DFT results

When a short-circuited metal-ferroelectric-metal capacitor of P4mm PbTiO₃(001) with SrO-terminated SrRuO₃(001) as the metal (17 cation planes thick, ending in TiO2, cubic perovskite SrRuO3 strained to fit the film, abrupt single-domain model, with Al in place of all the outermost cations at its top interface, polarized toward the top interface, reached by spontaneous reversal from the opposite polarity, planes counted from the interface that the polarization points away from) is calculated with r²SCAN+rVV10 (remark: not checked against measurements), the density of states at the Fermi level in cation plane 13 is 1.7e-05 per eV per cation, the density of states at the Fermi level in cation plane 14 is 8.1e-05 per eV per cation, the density of states at the Fermi level in cation plane 15 is 0.00078 per eV per cation, the density of states at the Fermi level in cation plane 16 is 0.0030 per eV per cation and the density of states at the Fermi level in cation plane 17 is 0.00056 per eV per cation.
When a short-circuited V(001)/PbTiO₃(001)/V(001) capacitor with a tetragonal P4mm film (17 cation planes thick, ending in TiO2, bcc V strained to fit the film, abrupt single-domain model, planes counted from the interface that the polarization points away from) is calculated with r²SCAN+rVV10 (remark: not checked against measurements; the electrode is strained by up to 7.9%), the density of states at the Fermi level in cation plane 13 is 0.54 per eV per cation, the density of states at the Fermi level in cation plane 14 is 0.0063 per eV per cation, the density of states at the Fermi level in cation plane 15 is 0.65 per eV per cation, the density of states at the Fermi level in cation plane 16 is 0.0081 per eV per cation and the density of states at the Fermi level in cation plane 17 is 0.46 per eV per cation.
When a short-circuited Pt(001)/PbTiO₃(001)/Pt(001) capacitor with a tetragonal P4mm film (17 cation planes thick, ending in TiO2, at -2% biaxial strain, fcc Pt strained to fit the film, abrupt single-domain model, planes counted from the interface that the polarization points away from) is calculated with r²SCAN+rVV10 (remark: not checked against measurements), the density of states at the Fermi level in cation plane 13 is 0.00013 per eV per cation, the density of states at the Fermi level in cation plane 14 is 0.00048 per eV per cation, the density of states at the Fermi level in cation plane 15 is 0.0098 per eV per cation, the density of states at the Fermi level in cation plane 16 is 0.027 per eV per cation and the density of states at the Fermi level in cation plane 17 is 0.26 per eV per cation.
We ran r²SCAN+rVV10 on a shorted capacitor of tetragonal (P4mm) BaTiO3 (001) between Pt(001) electrodes (13 cation planes thick, ending in BaO, fcc Pt strained to fit the film, abrupt single-domain model, planes counted from the interface that the polarization points away from) (remark: not checked against measurements) and found that its density of states at the Fermi level in cation plane 13 is 0.019 per eV per cation.
We ran r²SCAN+rVV10 on a short-circuited Al(001)/KNbO₃(001)/Al(001) capacitor with a tetragonal P4mm film (16 cation planes thick, ending in NbO2 below and KO above, fcc Al strained to fit the film, abrupt single-domain model, polarized toward the top interface, planes counted from the interface that the polarization points away from) (remark: not checked against measurements; an electrode reconstructed) and found that its density of states at the Fermi level in cation plane 13 is 0.87 per eV per cation, its density of states at the Fermi level in cation plane 14 is 0.012 per eV per cation, its density of states at the Fermi level in cation plane 15 is 0.80 per eV per cation and its density of states at the Fermi level in cation plane 16 is 0.027 per eV per cation.
We ran r²SCAN+rVV10 on a short-circuited Ag(001)/PbTiO₃(001)/Ag(001) capacitor with a tetragonal P4mm film (17 cation planes thick, ending in PbO, fcc Ag strained to fit the film, abrupt single-domain model, planes counted from the interface that the polarization points away from) (remark: not checked against measurements; the electrode is strained by up to 5.0%) and found that its density of states at the Fermi level in cation plane 13 is 0.0013 per eV per cation, its density of states at the Fermi level in cation plane 14 is 0.0031 per eV per cation, its density of states at the Fermi level in cation plane 15 is 0.017 per eV per cation, its density of states at the Fermi level in cation plane 16 is 0.053 per eV per cation and its density of states at the Fermi level in cation plane 17 is 0.31 per eV per cation.
We ran r²SCAN+rVV10 on a shorted capacitor of tetragonal (P4mm) BaTiO3 (001) between Rh-ended RhAl(001) electrodes (16 cation planes thick, ending in TiO2 below and BaO above, CsCl-type RhAl strained to fit the film, abrupt single-domain model, polarized toward the top interface, planes counted from the interface that the polarization points away from) (remark: not checked against measurements; the electrode is strained by up to 5.7%) and found that its density of states at the Fermi level in cation plane 13 is 0.0010 per eV per cation, its density of states at the Fermi level in cation plane 14 is 0.00049 per eV per cation, its density of states at the Fermi level in cation plane 15 is 0.017 per eV per cation and its density of states at the Fermi level in cation plane 16 is 0.054 per eV per cation.
We ran r²SCAN+rVV10 on a short-circuited metal-ferroelectric-metal capacitor of P4mm KNbO₃(001) with SrO-terminated SrVO₃(001) as the metal (17 cation planes thick, ending in NbO2, cubic perovskite SrVO3 strained to fit the film, abrupt single-domain model, planes counted from the interface that the polarization points away from) (remark: not checked against measurements) and found that its density of states at the Fermi level in cation plane 13 is 0.70 per eV per cation, its density of states at the Fermi level in cation plane 14 is 0.010 per eV per cation, its density of states at the Fermi level in cation plane 15 is 0.73 per eV per cation, its density of states at the Fermi level in cation plane 16 is 0.011 per eV per cation and its density of states at the Fermi level in cation plane 17 is 0.86 per eV per cation.